Computed values

Fe2Pd5 (Immm) was studied in PBEsol, where its mean atomic volume equals 14 Å³/atom.
Cs2SnGeI6 (R3m) (uniaxial strain ∥ [11-20]: -2%) was studied in PET-MAD-S 1.6 (machine-learned potential) (remark: doubtful: the cells may differ in a second way, such as a distortion that only some of them made, so their differences needn't come from the stated change), where its mean atomic volume equals 46 Å³/atom.
Within LAK, CsRbHgTe (P-43m) is found to have a mean atomic volume of 44 Å³/atom.
Within r2SCAN+rVV10, HNiO2 (Pmn21) is found to have a mean atomic volume of 8 Å³/atom.
SrAg2GeS2Se2 (P2_12_12) was studied in PET-OMAD-S (machine-learned potential), where its mean atomic volume equals 23 Å³/atom.
Within PET-OMat-S (machine-learned potential), Y5Ti3N8 (R-3m) is found to have a mean atomic volume of 13 Å³/atom.
CdMoN2 (P6_3mc) was studied in SCAN, where its mean atomic volume equals 12 Å³/atom.
Within PET-OMAD-S (machine-learned potential), CaZn2Bi2 (P-3m1) is found to have a mean atomic volume of 27 Å³/atom.